Calculated properties

NbZn2Ga (P4/mmm), neutral Ga vacancy, 32-atom cell; r²SCAN; average outward breathing displacement of the defect's nearest neighbours -0.048 Å; maximum change in position of a host atom 0.100 Å